| compound | symmetry | theory | result |
|---|---|---|---|
| In3NiY4 | P4/mmm, #123 | DFT (r2SCAN) | occupation n_4d per Y atom 2.1; occupied Y 4d band centre relative to EF -1.98 eV; occupation n_3d per Ni atom 8.9; occupied Ni 3d band centre relative to EF -1.76 eV; occupation n_5s per In atom 1.1; occupied In 5s band centre relative to EF -5.83 eV |
| AgY4SeS2 | P2/m, #10 | DFT (r2SCAN) | Ag-4d N(EF) per eV per Ag atom 0.049; Y-4d N(EF) per eV per Y atom 0.93; Se-4p N(EF) per eV per Se atom 0.10; S-3p N(EF) per eV per S atom 0.10 |
| FeMnScSi2 | I-4m2, #119 | DFT (r2SCAN) | occupation n_3p per Si atom 3.2; occupied Si 3p band centre relative to EF -3.71 eV |
| Sc12Co6In | Im-3 | DFT (r2SCAN) | DOS at EF 0.67 per eV per atom |